{"formula": "spinel ZnGa2O4", "sg": "Fd-3m", "case": "Zr-for-Ga substitution, substituted fraction x = 1/8", "xc": "HSE", "energy of substitution [eV]": -1.34}
{"formula": "intermetallic Mg3La3PdIn2", "sg": "P-62m", "xc": "HSE", "remark": "doubtful: it includes the strain energy of another functional's geometry", "heat of formation [eV per atom]": -0.59}
{"formula": "CaNiAsN", "sg": "P4/nmm", "case": "(100) surface, 7.3 Å film", "xc": "GGA-PBEsol", "N(E) within ~0.2 eV of EF [states/eV per atom]": 0.519}
{"formula": "Ba3CrO5", "sg": "I4/mcm", "case": "neutral O vacancy (next to 6 Ba), 36-atom cell", "xc": "HSE", "calculated widest band gap in the vicinity of the Fermi level [eV]": 1.806, "calculated HOMO-LUMO energy gap ΔEHL [eV]": 0.000, "total magnetization of the cell [μ_B]": 10, "largest single-site spin moment (m_max) [μ_B]": 2.057}
{"formula": "(001) Ba2Ag2S2Se surface", "sg": "C2/m", "case": "17.8 Å slab", "xc": "HSE", "ionisation energy [eV]": 4.83}
{"formula": "AuGaSe2 (gold gallium selenide)", "sg": "Pna21", "xc": "HSE", "calculated minimum direct band gap [eV]": 2.204}
{"formula": "(110) intermetallic YHfIr2 surface", "sg": "P4/mmm", "case": "4.5 Å slab", "xc": "DFT-LDA", "N(E) within ~0.2 eV of EF [states/eV per atom]": 0.568}
{"formula": "ScGe2 (scandium germanide)", "sg": "Cmcm", "case": "(001) surface plane, 3.8 Å slab", "xc": "GGA-PBEsol", "surface formation energy [J/m^2]": 1.09}
{"formula": "baryte (BaSO4)", "case": "neutral Ba vacancy, 48 atoms/cell", "xc": "GGA-PBEsol", "calculated widest band gap in the vicinity of the Fermi level [eV]": 6.190, "calculated HOMO-LUMO energy gap ΔEHL [eV]": 0.000}
{"formula": "intermetallic NbV4Pt5", "sg": "P4/mmm", "xc": "SOGGA", "calculated VBM–CBM gap [eV]": 0.00}
{"formula": "(010) SnGeSi surface", "sg": "Imma", "case": "H-capped slab of thickness 6.3 Å", "xc": "GGA-PBEsol", "CBM depth below vacuum [eV]": 3.74}
{"formula": "MgScCu2", "sg": "P63/mmc", "case": "(10-10) surface, 7.6 Å film", "xc": "MS-B86bl", "work function φ [eV]": 3.64}